Calculated properties

vdW-DF-C09 gives CuO$_{2}$F [#20] (-3% (001) biaxial strain, out-of-plane dimension fixed) a calculated band gap E$_{g}$ of 0.00 eV.
PBEsol predicts that BiAg$_{2}$SbO$_{4}$ [#5] (at the lattice parameters of K$_{2}$BiSbO$_{4}$) (remark: doubtful) has a mean clamped-ion dielectric constant of 5.830 and an isotropically averaged refractive index n(λ → ∞) of 2.414.
PBEsol predicts that Au2GaAsSe4 [I-4] has a median ħω of optical transitions of 1.856 eV.
r2SCAN gives IrPt [R-3m] a longitudinal wave velocity of the polycrystalline aggregate of 4.834 km s⁻¹, an isotropic aggregate V$_{S}$ of 2.510 km s⁻¹ and an elastic Debye temperature θ$_{D}$ of 340.8 K.
PBEsol predicts that Zn$_{4}$FePtScLa [#38] has an electronic DOS in a window of about ±0.2 eV centered on the Fermi energy of 0.678 states/eV per atom, a spin polarization near E$_{F}$ of -31.96 % and a maximum spin magnetic moment on a single atom of 1.856 μB.
PBEsol gives AgBaN [#15] a heat of formation of -0.26 eV atom⁻¹.
HSE06 predicts that VSnTeS$_2$Se [Cm] (on the lattice of NbSnTeS2Se) has an electronic DOS in a window of about ±0.4 eV centered on the Fermi energy of 0.266 states/eV per atom, a spin polarization near E$_{F}$ of 14.61 % and a maximum spin magnetic moment on a single atom of 1.578 μB.
LAK predicts that Ru2Co3Si10 [R-3m] has an electronic DOS in a window of about ±0.4 eV centered on the Fermi energy of 0.319 states/eV per atom.
PBEsol predicts that In$_{2}$Mg$_{2}$O$_{5}$ [#194] (remark: doubtful) has a hole eff. mass (directional harmonic avg.) of 3.407 m_0.
PBEsol+DMFT predicts that FeLaSrBaO$_{6}$ [#216] (remark: not the ground state) has a max. long-lived d moment (PM state) of 2.934 μB and a maximum instantaneous local moment of a d shell of 3.187 μB.
SCAN0 predicts that BiCu$_{2}$YO$_{2}$Se$_{2}$ [#35] has a calculated direct band gap of 2.844 eV.
PBEsol gives Fe5CoPd2Ni2 [P4/mmm] (+2% biaxial strain in the (001) plane, other dimensions held) a net spin moment of 1.77 μB per atom.
BEEF-vdW predicts that Cu$_{4}$CoNb [#216] (-3% (001) biaxial strain) (remark: doubtful: the average over energy may be far from the value at the Fermi level itself, and can even change the other way) has an electronic DOS in a window of about ±0.2 eV centered on the Fermi energy of 0.392 states/eV per atom.
r2SCAN predicts that AlGa$_{2}$In$_{2}$Sb$_{5}$ [#20] (-0.5% (001) biaxial strain) has a calculated direct band gap of 0.468 eV.
HSE06 predicts that trirutile VTa$_{2}$O$_{6}$ (+2% (100) biaxial strain) (remark: not the ground state) has a net spin moment of 0.33 μB per atom.
MS0 predicts that ordered CoS$_{0.25}$Se$_{0.75}$ [#31] (remark: doubtful: it includes the strain energy of another functional's geometry) has a heat of formation of -0.25 eV atom⁻¹.
r2SCAN predicts that PdSnTe$_{3}$Se [#156] (+0.75% (0001) biaxial strain) has an electronic DOS in a window of about ±0.2 eV centered on the Fermi energy of 0.388 states/eV per atom, an energy difference ΔE with respect to the unstrained lattice of 0.869 meV/atom and a mean in-plane stress (negative in compression) of 0.653 GPa.
PBEsol predicts that PtRuBaO$_{6}$ [#163] has a heat of formation of -1.36 eV atom⁻¹.
MACE-MPA-0+D3(BJ) (machine-learned potential) predicts that BiInKCs [#160] (under 1.5 GPa) has an average volume per atom of 39.0 Å3/atom.
rev-vdW-DF2 gives orpiment (arsenic(III) sulfide) (-3.6% strain along the [001] axis, no transverse cell relaxation) an effective mass of electrons of 0.79 m_0.
TPSS predicts that ZnCd$_{5}$S$_{3}$Se$_{3}$ [#156] (-0.75% (10-10) biaxial strain) has a calculated direct band gap of 0.898 eV.
HSE06 predicts that RhAgNa$_{2}$Cl$_{6}$ [#225] has an average volume per atom of 24.6 Å3/atom.
r2SCAN predicts that GaAlZn$_{4}$O$_{7}$ [#194] has a lattice parameter a of 3.165 angstrom, a lattice parameter c of 33.01 angstrom, a volumetric mass density of 5.454 g/cm3, an avg. NN distance r$_{NN}$ of 1.946 angstrom, a min. Zn–1NN distance of 1.957 angstrom and a longest Zn bond length in the first coordination shell of 1.976 angstrom.
LDA gives Co$_{8}$Cr [#139] ([100] axis strained uniaxially by +2.4%) (remark: doubtful) an electronic DOS in a window of about ±0.2 eV centered on the Fermi energy of 1.428 states/eV per atom, a spin polarization near E$_{F}$ of -39.72 % and a maximum spin magnetic moment on a single atom of 1.395 μB.